Calculated properties

Ba4FeTaO8 in Cmmm, at 600 K / r²SCAN+U / a-axis lattice thermal conductivity: 2.6 W m⁻¹ K⁻¹ / lattice contribution to the b-axis thermal conductivity: 1.9 W m⁻¹ K⁻¹ / lattice thermal conductivity along the c axis: 2.5 W m⁻¹ K⁻¹
GaCrSe3 in Pnma / r²SCAN / highest phonon frequency ω_max: 297 1/cm / highest longitudinal-optic mode frequency at the Brillouin zone centre: 296 1/cm / mean phonon frequency: 173 1/cm / first-moment Debye temperature: 331 K / largest gap in the phonon spectrum: 25 1/cm / ZPVE: 32.1 meV per atom